With transition-state theory on ωB97M(2)//PBE0-D3(BJ), we obtain for the gas-phase reaction In(vinyl)Cl2 → InHCl2 + C2H2 (remark: not checked against measurements) a log10 of the HPL rate constant k∞ in s⁻¹ at 200 °C of -15.4, a log10 of the HPL rate constant k∞ in s⁻¹ at 300 °C of -10.3 and a log10 of the HPL rate constant k∞ in s⁻¹ at 400 °C of -6.7. Calculations on migration of the oxygen interstitial in dinickel silicide (Ni₂Si) (No. 62) (highest saddle point along the three-dimensional migration path, O adjacent to 1 Si and 2 Ni) with DFT-r2SCAN yield a net Bader charge of oxygen of -1.38 e and an oxygen atomic volume V from Bader partitioning of 8.7 Å³.